DFT results

HSE06 run on cubic indium sesquioxide, vacancy-F pair (V_In–F_i) (remark: v_In–F_i(0) can rearrange into a lower defect; the host may rearrange around v_In–F_i(0); v_In–F_i can rearrange into a lower defect; F_i can rearrange into a lower defect) finished: association energy for EF = Ev + Eg/2 (positive means attraction) = 0.84 eV, association energy for neutral pair from neutral constituents (positive means attraction) = 1.15 eV
HSE06 run on romarchite (stannous oxide), In-In pair (InSn–InSn) finished: association energy for In_Sn′ + In_Sn′ + 2 h⁺ ⇌ (In_Sn-In_Sn)^× (positive means attraction) = 0.63 eV, association energy for In_Sn′ + In_Sn′ + h⁺ ⇌ (In_Sn-In_Sn)′ (positive means attraction) = 0.30 eV, association energy for In_Sn′ + In_Sn′ ⇌ (In_Sn-In_Sn)′′ (positive means attraction) = -0.17 eV